First-principles data

SF₆/TiN(100), clean surface, coverage 0.86 per nm², reacted: split into SF2 (unbound) and 4 × F (on Ti), 4 S-F bonds opened by rev-vdW-DF2 → minimum F-Ti distance between adsorbate F and surface Ti 1.80 Å
HF adsorbate on a clean TiSi₂(001) substrate (C54 phase), coverage 0.64 per nm², intact by optB88-vdW (remark: the thin slab distorts; the surface is metastable, as it has a lower form) → minimum F-Ti distance between adsorbate F and surface Ti 2.22 Å